Computed values

An In atom (neighbours O at 2.07, 2.14, 2.17 and 2.30 Å; H at 1.82 Å; nearest metal Ga at 2.96 Å; 1.82 Å from the defect) at an O vacancy holding one H (charge +1; as H on metal; the missing O was bonded to 2 In and 1 Ga; nearest metals In at 2.1 Å, In at 2.2 Å, Ga at 2.9 Å, Zn at 3.8 Å and Zn at 4.1 Å) in InGaZnO4 (amorphous, low density, 5.53 g/cm³) was studied in HSE06 on r2SCAN geometries (remark: such values missed their lab check, which had only other elements; a learned potential made the glass), where its ¹¹⁵In NQCC (C_Q) equals 304 MHz and its quadrupolar asymmetry parameter η_Q equals 0.06.